americium(II) iodide (AmI2) [No. 14] / r2SCAN+rVV10 / μ_Am: 6.73 μB
Mn1 Np1 O6 Zn2 [No. 148] / r2SCAN+U / μ_Mn: 4.09 μB / μ_Np: 1.34 μB / μ_O: -0.05 μB